{"compound": "Cl-exchanged α-quartz SiO₂(0001) (9.7 geminal silanols per nm², 9.7 OH→Cl exchanges per nm²)", "system": "one impact of a neutral 50 eV Ar atom, incident along the normal, aimed at a point 0.1 Å from the highest Si atom, on a line that passes 1.31 Å from Cl 1.5 Å above the top and 0.10 Å from Si at the top, slab at 0 K, depths below the host's highest atom, negative above it", "method": "r2SCAN molecular dynamics", "remark": "one trajectory, not a mean", "lattice kinetic energy of the slab at time 207.8 fs [eV]": 14.46, "lattice kinetic energy of the slab at time 499.3 fs [eV]": 5.79}
{"compound": "rearranged configuration of F- and NH-bearing amorphous Si₃N₄", "system": "one impact of a neutral 50 eV Ar atom, incident at 75° from the normal, on a line that passes 0.80 Å from H 0.7 Å above the top and 1.53 Å from N at the top, slab at 0 K, depths below the host's highest atom, negative above it", "method": "r2SCAN molecular dynamics", "remark": "one trajectory, not a mean; a learned potential made the glass", "lattice kinetic energy of the slab at time 27.3 fs [eV]": 3.71, "lattice kinetic energy of the slab at time 31.9 fs [eV]": 5.37, "lattice kinetic energy of the slab at time 41.2 fs [eV]": 4.85, "lattice kinetic energy of the slab at time 54.8 fs [eV]": 6.40, "lattice kinetic energy of the slab at time 67.2 fs [eV]": 15.50, "lattice kinetic energy of the slab at time 78.4 fs [eV]": 14.04}
{"compound": "pristine TiN(100)", "system": "one impact of a neutral 50 eV Ar atom, incident at 55° from the normal, on a line that passes 1.00 Å from N at the top and 0.68 Å from Ti 0.2 Å below the top, slab at 0 K, depths below the host's highest atom, negative above it", "method": "r2SCAN molecular dynamics", "remark": "one trajectory, not a mean", "lattice kinetic energy of the slab at time 135 fs [eV]": 11.90, "lattice kinetic energy of the slab at time 344.4 fs [eV]": 6.22}
{"compound": "GaN (0001) bearing three Cl atoms for each four Ga atoms of the top layer", "system": "one impact of a neutral 50 eV Ar atom, incident along the normal, on a line that passes 1.65 Å from Cl 1.8 Å above the top and 1.91 Å from Cl 1.8 Å above the top, slab at 0 K, depths below the host's highest atom, negative above it", "method": "r2SCAN molecular dynamics", "remark": "the total energy wasn't well conserved; one trajectory, not a mean", "lattice kinetic energy of the slab at time 29.9 fs [eV]": 18.05, "lattice kinetic energy of the slab at time 56.2 fs [eV]": 24.99, "lattice kinetic energy of the slab at time 101.9 fs [eV]": 15.64, "lattice kinetic energy of the slab at time 166.7 fs [eV]": 17.51, "lattice kinetic energy of the slab at time 206 fs [eV]": 23.57, "lattice kinetic energy of the slab at time 247.5 fs [eV]": 17.85}
{"compound": "clean Si(100)-p(2×2) with buckled dimers", "system": "one impact of a neutral 25 eV F atom, incident along the normal, aimed at a point 0.1 Å from the highest Si atom, on a line that passes 0.10 Å from Si at the top and 1.82 Å from Si 1.4 Å below the top, slab at 0 K, depths below the host's highest atom, negative above it", "method": "r2SCAN molecular dynamics", "remark": "the pseudopotentials make the closest collision's repulsion too low; one trajectory, not a mean", "lattice kinetic energy of the slab at time 39.8 fs [eV]": 15.92, "lattice kinetic energy of the slab at time 80.1 fs [eV]": 11.28, "lattice kinetic energy of the slab at time 330.5 fs [eV]": 5.90}
{"compound": "amorphous Al₂O₃ with no surface termination", "system": "one impact of a neutral 15 eV Ar atom, incident along the normal, aimed at a point 0.1 Å from the highest atom, which is O, on a line that passes 0.10 Å from O at the top and 1.49 Å from Al 0.5 Å below the top, slab at 0 K, depths below the host's highest atom, negative above it", "method": "r2SCAN molecular dynamics", "remark": "the total energy wasn't well conserved; one trajectory, not a mean; a learned potential made the glass", "lattice kinetic energy of the slab at time 97.1 fs [eV]": 6.05, "lattice kinetic energy of the slab at time 138.9 fs [eV]": 5.03, "lattice kinetic energy of the slab at time 180.9 fs [eV]": 5.97, "lattice kinetic energy of the slab at time 222.9 fs [eV]": 5.60, "lattice kinetic energy of the slab at time 264.9 fs [eV]": 4.88, "lattice kinetic energy of the slab at time 306.9 fs [eV]": 4.30}